First-principles data

Within r2SCAN+rVV10, Hg₃K₂Ge₂S₈ [C2] is found to have an energy separation ΔE to the next valence band of 0.39 eV.
Nb₂PaNa₃N₆ [C2/m] was studied in r2SCAN, where its energy separation ΔE to the next valence band equals 0.24 eV.
Within r2SCAN, Th₂CN₄ [I4/mmm] is found to have an energy separation ΔE to the next valence band of 1.00 eV.
Within r2SCAN+rVV10, Bi₂CaBa₂ [Ibam] is found to have an energy separation ΔE to the next valence band of 0.32 eV.
GaTlSiF₆ [P3m1] was studied in r2SCAN, where its energy separation ΔE to the next valence band equals 0.79 eV.
InCuRb₂Cl₆ [Fm3̄m] was studied in r2SCAN+rVV10, where its energy separation ΔE to the next valence band equals 0.00 eV.
Within r2SCAN, monoclinic ZrLi₂F₆ [P2₁/c] is found to have an energy separation ΔE to the next valence band of 0.00 eV.
Within r2SCAN+rVV10, C₁₇H₈Fe₂O₅ [P1̄] is found to have an energy separation ΔE to the next valence band of 0.00 eV.